DFT results

[PBEsol] Ba2Hf2P3Br3 (space group P-6m2): mass per unit volume = 6.076 g/cm^3, mean NN distance = 2.790 Å, lattice constant a = 6.922 Å, cell parameter along the c axis = 6.352 Å, average distance from the Br site to its 2 nearest neighbors = 2.776 Å
[LDA] KLaSn2O6 (space group P4/mmm, No. 123): mass per unit volume = 6.508 g/cm^3, mean NN distance = 2.166 Å, lattice constant a = 4.011 Å, cell parameter along the c axis = 8.111 Å, average distance from the K site to its 2 nearest neighbors = 2.836 Å
[PBEsol] Ti2VCN2 (space group Imm2, No. 44): mass per unit volume = 5.629 g/cm^3, mean NN distance = 2.069 Å, lattice constant a = 2.958 Å, b = 4.189 Å, cell parameter along the c axis = 8.889 Å, average distance from the V site to its 6 nearest neighbors = 2.089 Å
[r2SCAN] TaNb2P3 (space group Immm, No. 71): mass per unit volume = 7.824 g/cm^3, mean NN distance = 2.492 Å, lattice constant a = 3.582 Å, b = 5.045 Å, cell parameter along the c axis = 10.80 Å, average distance from the P site to its 6 nearest neighbors = 2.536 Å